DFT results

PET-OMat-S (machine-learned potential) predicts that Sn3Si2C3 (space group P3m1) has an energy of formation of 0.61 eV per atom. GGA-PBE predicts that LaScSi2O7 (space group C2) (-1% biaxial strain in the (001) plane) has a volume of 13.0 Å³ per atom. GGA-PBE predicts that Cu2 Ga1 O4 Sc1 (space group P$\bar{3}$m1) has a mean electron mass of 0.46 electron masses. GGA-PBE predicts that Mo1 N1 Ti1 (space group R3m) (remark: without LO-TO splitting) has a top optical phonon of 571 cm⁻¹.